Compound	Space group	System	Functional	Remark	Result
L12 MnPt$_3$	-	Zn-for-Pt substitution, substitution level 1/24	DFT-r2SCAN	-	lattice parameter a 3.904 Å; average bond length at the dopant site (12 nearest neighbors) 2.742 Å; change in cell volume per atom -0.274 %
tetragonal mercury zinc telluride (HgZn$_2$Te$_3$)	I$\bar{4}$m2	(100) slab, film thickness 6.6 Å	DFT-HSE06	-	surface energy σ 0.24 J/m2
monoclinic SbAsTe$_3$	C2/m	two-dimensional crystal, thickness 1 layer	r2SCAN+D4	-	electron affinity (EA) 4.30 eV
monoclinic mercurous tungstate (Hg$_2$WO$_4$)	C2/c	neutral missing Hg atom, cell size N$_{atoms}$ = 28	DFT-PBEsol	doubtful: the result may have an error that comes from the set-up or the analysis	average outward relaxation of the first-neighbor shell around the defect -0.005 Å
monoclinic platinum tantalum selenide (PtTa$_2$Se$_6$)	C2/m	two-dimensional crystal, thickness 1 layer	mBEEF	doubtful	work function 5.28 eV
CaPtGeSi2	I4mm	-	DFT-r2SCAN	-	atomic volume 18.4 Å^3/atom
sulvanite-type copper vanadium selenide	-	Ni-for-Cu substitution, substitution level 1/12	SevenNet-0 (machine-learned potential)	-	ΔE$_{sub}$ 0.24 eV
orthorhombic titanium silicide (Ti$_5$Si)	Cmmm	-	DFT-r2SCAN	-	average DOS within approximately ±0.4 eV of the Fermi level 1.160 states/eV per atom
Hf4TaNbSe6Te6	P1	-	HSE06+D3(BJ)	-	calculated band gap 0.00 eV
tetragonal LiCdPSe$_4$	I$\bar{4}$	-	DFT-r2SCAN	-	calculated maximum gap around the Fermi energy 2.182 eV; calculated highest occupied to lowest unoccupied eigenvalue gap 2.182 eV
orthorhombic perovskite potassium niobate	-	-	DFT-HSE06	-	calculated maximum gap around the Fermi energy 3.607 eV; calculated highest occupied to lowest unoccupied eigenvalue gap 3.607 eV
monoclinic AcLaTl$_2$Te$_2$Se$_2$	P2/m	-	DFT (LDA)	doubtful: it includes the strain energy of another functional's geometry	mixing energy relative to AcLaTl$_2$Se$_4$ and AcLaTl$_2$Te$_4$ in the P2/m structure 33.90 meV per atom
tetragonal francium sodium hydride (FrNaH$_2$)	P4/nmm	-	PET-MAD-S 1.6 (machine-learned potential)	-	atomic volume 24.0 Å^3/atom
ScMnFe2C	P4/mmm	-	DFT-PBEsol	-	atomic orbital magnetic moment (most magnetic element) 0.041 Bohr magnetons
orthorhombic lanthanum iridium tin antimonide (LaIr$_2$SnSb)	Cmme	In-for-Sn substitution, substitution level 1/6	DFT-r2SCAN	-	lattice parameter a 6.249 Å; lattice parameter b 6.242 Å; length of lattice vector c 11.12 Å; average bond length at the dopant site (4 nearest neighbors) 2.717 Å; change in cell volume per atom -0.046 %
hexagonal intermetallic Hf$_3$Zr$_3$GaBi$_2$	P$\bar{6}$2m	-	AM05	-	calculated band gap 0.00 eV
tetragonal Na$_2$ZnSiSe$_4$	I$\bar{4}$	(100) slab, film thickness 16.6 Å	DFT-HSE06	-	calculated minimum direct band gap 3.263 eV
La6RhCo2	P-31m	(11-20) surface, 10.4 Å film	r2SCAN+rVV10	-	work function 2.64 eV
KNaLaNbO5	P4/nmm	Mo substituting for Nb, 1 in 4	MS1	doubtful: differences from other cells or methods may come from unequal k-meshes, smearings or other settings	highest spin magnetic moment among all atomic sites 0.803 Bohr magnetons
orthorhombic intermetallic Ni$_8$AgCu$_4$Sn$_3$	Pmmm	In-for-Sn substitution (site 1 of 2), substitution level 1/6	DFT-HSE06	doubtful: it includes the strain energy of another functional's geometry	ΔE$_{sub}$ 0.33 eV
Mg2La3Pt2AuIn	Amm2	-	AM05	doubtful: it includes the strain energy of another functional's geometry	heat of formation -0.79 eV atom⁻¹
monoclinic silver zinc gallium selenide (AgZnGaSe$_3$)	Cm	(010) slab, film thickness 8.0 Å	DFT-PBEsol	-	electron affinity (EA) 4.08 eV
rhombohedral intermetallic LaNiCu$_2$	R3m	neutral Cu antisite on the Ni site, vs. pure elements, 32 atoms/cell	DFT-HSE06	doubtful: it includes the strain energy of another functional's geometry	ΔE$_f$ 0.12 eV
tetragonal lanthanum molybdenum oxide (La$_2$MoO$_6$)	I4$_1$/acd	S-for-O substitution (4-fold site), substitution level 1/24	r2SCAN+rVV10	-	ΔE$_{sub}$ 4.35 eV